Computed values

rutile (O₂Ti), bromine incorporated on the oxygen sublattice, 12.5% Br-doped / TASK / M_tot per cell 1 μ_B / maximum atom-resolved spin moment 0.477 μ_B
H₂ILiSe (Pmma), neutral hydrogen monovacancy, supercell of 40 atoms / mBJ / M_tot per cell 1 μ_B / maximum atom-resolved spin moment 0.458 μ_B
As₅B₂Ga₂In (Cm), neutral arsenic monovacancy (site 1 of 5), supercell of 30 atoms / r2SCAN+D4 / M_tot per cell 1 μ_B / maximum atom-resolved spin moment 0.427 μ_B
Ca₃Mn₂O₇ (Cmc2₁), aluminum incorporated on the manganese sublattice, 12.5% Al-doped / r2SCAN (remark: not the ground state) / M_tot per cell 20 μ_B / maximum atom-resolved spin moment 2.579 μ_B
isoferroplatinum (FePt₃), hafnium incorporated on the platinum sublattice, site fraction 1/24 / HSE06 (remark: not the ground state; doubtful) / M_tot per cell 36.69 μ_B
CdIn₂O₄ (I4₁/amd), silicon incorporated on the oxygen sublattice, site fraction 1/16 / TPSS (remark: doubtful: the moment doesn't fit the electron count, so bands are partly filled on this k-mesh) / M_tot per cell 0.561 μ_B / maximum atom-resolved spin moment 0.119 μ_B
MnS (I-4m2), indium incorporated on the manganese sublattice, site fraction 1/16 / PBEsol / M_tot per cell 4.006 μ_B / maximum atom-resolved spin moment 3.784 μ_B
K2ZrF6 (C2/c), O substituting for F (5-fold site), 1 in 24 / PBEsol / M_tot per cell 1 μ_B / maximum atom-resolved spin moment 0.778 μ_B
O₅VY₂ (C2/c), indium incorporated on the vanadium sublattice, site fraction 1/4 / r2SCAN+rVV10 / M_tot per cell 2 μ_B / maximum atom-resolved spin moment 0.689 μ_B
BaO₄W (C2/c), silicon incorporated on the oxygen sublattice, site fraction 1/16 / LDA (remark: doubtful: the cells may differ in a second way, such as a distortion that only some of them made, so their differences needn't come from the stated change) / M_tot per cell 2.001 μ_B / maximum atom-resolved spin moment 0.390 μ_B
InNbO₄ (Pnc2), neutral antisite indium on the niobium sublattice, supercell of 24 atoms / HLE16 / M_tot per cell 2 μ_B / maximum atom-resolved spin moment 0.730 μ_B
In₂N₄ScY (P2/m), neutral nitrogen monovacancy (next to 3 In, 2 Sc and 1 Y), supercell of 32 atoms / HSE06 (remark: doubtful: the k-mesh, or the interpolation on it, may be too coarse) / M_tot per cell 0.000 μ_B / maximum atom-resolved spin moment 0.000 μ_B
NaBa4B3N6 (Im-3m), neutral N interstitial, 28-atom cell / WC / M_tot per cell 1 μ_B / maximum atom-resolved spin moment 0.381 μ_B
epsilon-Al₈Fe₅, gold incorporated on the aluminum sublattice (12-fold site), site fraction 1/16 / MVS (remark: doubtful) / M_tot per cell 18.5 μ_B
L12 Ni₃Pt / r2SCAN / M_tot per cell 22.84 μ_B / maximum atom-resolved spin moment 0.879 μ_B
KNb₃O₈ (P2₁/m), zirconium incorporated on the niobium sublattice (4-fold site), site fraction 1/12 / r2SCAN+D3(BJ) / M_tot per cell 1 μ_B / maximum atom-resolved spin moment 0.184 μ_B
V3O7 (Pmmn), neutral O vacancy (site 1 of 3), 40-atom cell / r2SCAN / M_tot per cell 6 μ_B / maximum atom-resolved spin moment 1.171 μ_B
CdZn7S7Se (P3m1), Br substituting for Se, 1 in 4 / PBEsol (remark: doubtful: the moment doesn't fit the electron count, so bands are partly filled on this k-mesh) / M_tot per cell 0.556 μ_B / maximum atom-resolved spin moment 0.043 μ_B
NiO2, F substituting for O in a sheet, 1 in 24 / HISS / M_tot per cell 1 μ_B
CdI₂ (P-3m1), selenium incorporated on the iodine sublattice (site 2 of 5), site fraction 1/30 / rVV10 / M_tot per cell 1 μ_B / maximum atom-resolved spin moment 0.453 μ_B
fergusonite LuNbO4 (C2/c), Sr substituting for Lu, 1 in 4 / r2SCAN / M_tot per cell 1 μ_B / maximum atom-resolved spin moment 0.116 μ_B
CuCr2O4 (Fd-3m), neutral Cu vacancy, 28-atom cell / HSE06 (remark: doubtful) / M_tot per cell 19 μ_B / maximum atom-resolved spin moment 2.823 μ_B
AsF₆H₂LiO (Imma), neutral fluorine monovacancy (site 1 of 2), supercell of 44 atoms / r2SCAN / M_tot per cell 1 μ_B
O₅SiSnZn (Amm2), neutral antisite zinc on the tin sublattice, supercell of 48 atoms / r2SCAN / M_tot per cell 1.999 μ_B / maximum atom-resolved spin moment 0.473 μ_B